Q: What does r²SCAN give for ZnPt3Sc4 (#123) ((001) biaxial strain, ε = +0.8%)?
A: The cell length a is 3.362 Å, the cell length c is 12.77 Å, the mass density is 9.555 g/cc, the average nearest-neighbor distance ⟨d_NN⟩ is 2.854 Å, the minimum first-shell coordination distance d_min of Sc is 2.845 Å and the maximum first-shell Sc–neighbour separation r_max is 3.362 Å.

Task: estimate the GGA-PBEsol result for Fe9Hf2Sc (#166) ((0001) biaxial strain, ε = +3%).
Answer: cell length a 4.936 Å, cell length c 22.85 Å, mass density 9.348 g/cc, average nearest-neighbor distance ⟨d_NN⟩ 2.488 Å, minimum first-shell coordination distance d_min of Hf 2.799 Å and maximum first-shell Hf–neighbour separation r_max 3.240 Å

Q: What does r²SCAN give for PtNi3Ca8 (#6) (uniaxially strained by -1.6% along [001])?
A: The cell length a is 5.990 Å, the b is 4.060 Å, the cell length c is 14.34 Å, the mass density is 3.295 g/cc, the average nearest-neighbor distance ⟨d_NN⟩ is 2.744 Å and the minimum first-shell coordination distance d_min of Ni is 2.352 Å.

Task: estimate the HSE result for MgTiF6 (magnesium fluorotitanate) (#163) (uniaxially strained by +1.5% along [0001]).
Answer: cell length a 5.007 Å, cell length c 9.339 Å, mass density 3.049 g/cc, average nearest-neighbor distance ⟨d_NN⟩ 1.888 Å, minimum first-shell coordination distance d_min of Mg 2.005 Å and maximum first-shell Mg–neighbour separation r_max 2.005 Å

Task: estimate the HSE06+D3 result for C4Cl3CoO4Si (#146) (external pressure of 1.5 GPa).
Answer: cell length a 9.591 Å, cell length c 8.632 Å, mass density 2.213 g/cc, average nearest-neighbor distance ⟨d_NN⟩ 1.467 Å, minimum first-shell coordination distance d_min of C 1.134 Å and maximum first-shell C–neighbour separation r_max 1.141 Å

Task: estimate the r²SCAN+D3(BJ) result for TiZrHfTe6 (#8).
Answer: cell length a 15.02 Å, b 3.907 Å, cell length c 9.518 Å, mass density 6.763 g/cc, average nearest-neighbor distance ⟨d_NN⟩ 2.827 Å and β angle of the conventional unit cell 107.8 deg

Task: estimate the r²SCAN result for Pt2Pd5 (C2/m) (-1% biaxial strain in the (001) plane).
Answer: cell length a 8.675 Å, b 3.882 Å, cell length c 6.281 Å, mass density 14.63 g/cc, average nearest-neighbor distance ⟨d_NN⟩ 2.737 Å and minimum first-shell coordination distance d_min of Pd 2.736 Å

Q: What does r²SCAN give for In3CuAg2 (#156)?
A: The cell length a is 3.212 Å, the cell length c is 13.52 Å, the mass density is 8.575 g/cc and the average nearest-neighbor distance ⟨d_NN⟩ is 2.822 Å.